Calculated properties

We ran r2SCAN+rVV10 on rescaled rev-vdW-DF2 geometries on inward diffusion of O at the ferromagnetic Co(0001) surface (θ_O = 2.1 atoms/nm², lowest surface minimum → lowest subsurface minimum ≤ 2.15 Å deep) and found that its Ea (overall, without ZPE) is 2.77 eV.

When inward diffusion of O at the Al-terminated γ-TiAl(110) surface (indices of the four-atom cell, 1.5 O atoms/nm², from its most stable site on the surface to that up to 2.15 Å deep) is calculated with rev-vdW-DF2 (remark: not checked against measurements), the Ea (overall, without ZPE) is 1.66 eV, the ΔE_ZPE (transition state minus initial state) is 0 eV and the pre-exp. factor (300 °C) is 4.9e+12 s⁻¹.